Crystal  Symmetry  Case  Method  Remark  Result  experiment
Bi2 K1 O6 Sb1  R3  As atom occupying a Sb lattice site, substitution level 1/4  DFT-HSE06  doubtful: the cells may differ in a second way, such as a distortion that only some of them made, so their differences needn't come from the stated change  lattice constant a 5.944 Å; lattice constant c 15.81 Å; change in volume per atom 2.054 %  -
Pt5 W1(100) surface  Cmmm  thickness t = 7.8 Å  HISS  -  calculated band gap 0.00 eV  -
Sr2Sn3O8  C2/m  (110) surface, 5.6 Å film  HISS  -  electron affinity 2.60 eV  -
WTiO4  I41md  (110) surface, 9.5 Å film  HSE12  -  calculated band gap 0.00 eV  -
rock-salt YN  Fm-3m  La substituting for Y, 1 in 27  DFT-PBEsol  -  substitution energy 1.43 eV  -
Hg3 Se2 Te1  Cc  Cl atom occupying a Te lattice site, substitution level 1/6  DFT-r2SCAN  -  lattice constant a 7.707 Å; lattice constant b 13.50 Å; lattice constant c 7.724 Å; mean distance from the doped site to its 4 nearest neighbours 3.021 Å; change in volume per atom 0.257 %  -
TaNb2WO8  Imm2  -  rev-vdW-DF2  -  density of states within about 0.4 eV of the Fermi level 0.449 states/eV per atom  -
PbFCl-type cerium oxychloride(100) surface  -  thickness t = 4.0 Å  PBEsol+U  -  ionization potential 5.42 eV  -
O4 Pd1 Ru1  -  (010) film, approximately 10 Å in thickness, {110}-oriented in the parent tetragonal frame, carbon in place of the outermost oxygen  PBEsol+DMFT  -  largest lasting moment of a d shell in the paramagnet 1.013 μB; largest instantaneous moment of a d shell 1.796 μB  -
Al8 Rh1 Ru3  Immm  -  DFT-PBEsol  doubtful: it relaxed to a cell whose proportions differ from the given one's by over 8%  formation energy -0.68 eV per atom  -
Cr9 W4  R-3m  -  DFT-r2SCAN  -  density of states within about 0.4 eV of the Fermi level 1.032 states/eV per atom  -
Bi3Sb3Se2Te7  Cm  As substituting for Se (next to 1 Bi and 2 Sb), 1 in 6  r2SCAN+D3(BJ)  -  substitution energy 0.95 eV  -
Au1 Cu4 Sn1  C2  -  DFT-PBEsol  -  reflectance at 589 nm 69.92 %; refractive index at 589 nm 1.666; extinction coefficient at 589 nm 3.879; refractive index at 193 nm 1.339; extinction coefficient at 193 nm 1.885  -
Nb1 Rb3 Se2 Te2  Fmm2  -  HISS  -  volume 40.6 Å³ per atom  -
Au8 Sn1  I4/mmm  -  DFT-r2SCAN  -  volume 18.1 Å³ per atom  -
ScI3  R-3  -  DFT (LDA)  doubtful: it includes the strain energy of another functional's geometry  formation energy -1.71 eV per atom  formation enthalpy = -1.378 eV/atom (298 K)
F6 Mo1 Zn1  C2/m  sheet, N = 2 layers  r2SCAN+rVV10  -  electron affinity 6.05 eV  -
Cu2 Hg1 S2 Se2 Si1(110) surface  Fmm2  thickness t = 5.6 Å  DFT-HSE06  -  electron affinity 4.53 eV  -
RhCoPt2  R-3m  (11-20) surface, 9.4 Å film  DFT-r2SCAN  doubtful  work function 4.79 eV  -
Co2 Hf2 In1 Ir2 Zn1  P-4m2  -  PET-OMat-S (machine-learned potential)  -  volume 15.6 Å³ per atom  -
AgAs2  P21/c  (001) surface, 7.7 Å film  r2SCAN+D3(BJ)  -  surface energy 1.02 J/m²  -
BaCrP2O7  P-1  Ga substituting for Cr, 1 in 4  SOGGA11  doubtful  calculated widest gap near the Fermi level 0.803 eV  -
Ga2SeS  R3m  sheet, 1 layer  HSE06@PBE  doubtful  electron affinity 3.25 eV  -
Ni3 Si2 Y1  P63/mmc  neutral Si-site vacancy, cell size N_atoms = 36  DFT-PBEsol  -  density of states within about 0.4 eV of the Fermi level 0.629 states/eV per atom  -